Formula & Space group & Case & Method & Remark & E − E(C2 order, 54% unlike pairs) [meV per atom] \\
\hline
Si₂SO₃ & P1 & P1 order with 42% unlike pairs & vdW-DF3-opt1 & doubtful: it includes the strain energy of another functional's geometry & 8.827 \\